Formula & Method & Shortest distance across [Å] & Interface dipole [eV] \\
\hline
cubic BaZrO3 (100)/cubic Ge (100) interface & r2SCAN+rVV10 & 2.02 & -4.03 \\
orthorhombic TiGe2 (111)/hexagonal ZnS (10-10) interface & r2SCAN+rVV10 & 2.31 & -0.879 \\
I4/mcm Hf2Si(001) on Pnma Ca2Si(100) & r2SCAN+rVV10 & 2.79 & 2.59 \\
fcc Au (111)/hexagonal MgTe (10-10) interface & r2SCAN+rVV10 & 2.66 & 0.317 \\
rutile RuO2 (100)/monoclinic HgCdO2 (11-1) interface & r2SCAN+rVV10 & 1.95 & 1.00 \\
rutile IrO2 (110)/trirutile ZnSb2O6 (100) interface, fit 3 & r2SCAN+rVV10 & 1.93 & -0.707 \\
Pnma PdSi(111) on Pm-3m KTaO3(110) & r2SCAN+rVV10 & 1.67 & 0.906 \\
rhombohedral Ni3C (10-14)/cubic Li3Sb (110) interface & r2SCAN+rVV10 & 2.22 & 0.825 \\